Computed values

a single Bi adatom on Cu(111) was studied in RPBE (remark: the same calculation in r2SCAN+rVV10 missed its lab check on barriers), where its hopping diffusion barrier in the easiest direction equals 0.035 eV.